According to RPBE on r2SCAN geometries, Cu_Si in iridium monosilicide (Pnma) (remark: not checked against measurements) has a solution energy (against bulk Cu and bulk Si) of 2.49 eV.
At the r2SCAN+rVV10 on r2SCAN geometries level, an Co atom inserted into amorphous Al3O3N (q = +3, EF = Eg/2 above the VBM, average of the lowest-energy sites of all cells) (remark: not checked against measurements; a learned potential made the glass) shows a solution energy (against bulk Co) of 3.66 eV and a solution energy (against a free Co atom) of -1.24 eV.
At the r2SCAN meta-GGA level, Ar trapped at a vacancy of Al in PtAl2 (Fm-3m) (Ar next to 4 Pt and 6 Al, including the vacancy's formation, Ar taken from Ar gas, removed Al referred to the pure element) (remark: not checked against measurements) shows a solution energy (without zero-point energy) of 5.99 eV and a solution energy (with zero-point energy) of 6.02 eV.
At the r2SCAN meta-GGA level, Li_i in titanium monosilicide (Pnma) (remark: not checked against measurements) shows a solution energy (against bulk Li) of 2.78 eV.